{"compound": "amorphous Ga2O3", "system": "Ga atom (bonded to 5 O; to 6 O without the defect; 1.98 Å from the defect) at an O vacancy (charge 0; the missing O was bonded to 4 Ga; nearest metals Ga at 1.4 Å, Ga at 2.0 Å, Ga at 2.1 Å, Ga at 2.2 Å and Ga at 3.4 Å)", "method": "DFT-r2SCAN", "remark": "not checked against measurements; a learned potential made the glass; with the core hole its sign may differ", "initial-state Ga 1s binding-energy shift (relative to its element's mean in the defect-free film) [eV]": 0.36, "initial-state Ga 1s binding-energy shift (relative to the same atom without the defect) [eV]": 0.33}
{"compound": "amorphous In-Ga-Zn oxide (In:Ga:Zn = 1:4:1)", "system": "Ga atom (bonded to 4 O; 3.14 Å from the defect) at an O vacancy (charge +2; the missing O was bonded to 2 In and 1 Ga; nearest metals Ga at 2.2 Å, In at 2.5 Å, In at 2.6 Å, Ga at 3.1 Å and In at 3.4 Å)", "method": "DFT-r2SCAN", "remark": "not checked against measurements; a learned potential made the glass; without the cell's charged background, about 0.2 eV higher per unit of positive charge; with the core hole its sign may differ", "initial-state Ga 1s binding-energy shift (relative to its element's mean in the defect-free film) [eV]": 0.15, "initial-state Ga 1s binding-energy shift (relative to the same atom without the defect) [eV]": 0.42}
{"compound": "amorphous indium gallium zinc oxide with an atomic ratio of In:Ga:Zn = 1:2:1", "system": "Ga atom (bonded to 4 O; 2.61 Å from the defect) at interstitial H (charge -1; as a hydroxyl; nearest metals Ga at 2.5 Å, Ga at 2.6 Å, Ga at 2.6 Å, In at 2.7 Å and Ga at 3.4 Å)", "method": "DFT-r2SCAN", "remark": "not checked against measurements; a learned potential made the glass; metals trap two of the electrons, and in HSE06 such forms are almost never as stable as charge +1; includes a lasting rearrangement of the glass; without the cell's charged background, about 0.2 eV higher per unit of positive charge; with the core hole its sign may differ", "initial-state Ga 1s binding-energy shift (relative to its element's mean in the defect-free film) [eV]": 0.09, "initial-state Ga 1s binding-energy shift (relative to the same atom without the defect) [eV]": 0.01}
{"compound": "low-density amorphous InGaZnO₄ (5.24 g/cm³)", "system": "Ga atom (neighbours O at 1.83, 1.84, 2.00, 2.02 and 2.04 Å; nearest metal Ga at 2.80 Å), defect-free quenched configuration #3", "method": "DFT-r2SCAN", "remark": "not checked against measurements; a learned potential made the glass", "initial-state Ga 1s binding-energy shift (relative to its element's mean in the defect-free film) [eV]": 0.27}